Simulation summary

Compound  Space group  Method  Mean distance from the Cr site to its 6 nearest neighbours [Å]
CrOF<sub>2</sub>  C2/c, monoclinic  DFT (r2SCAN)  1.870
TaWCr2C4  C2/m  DFT-PBEsol  2.079
BaCuCrF<sub>6</sub>  C2, monoclinic  DFT (r2SCAN)  1.923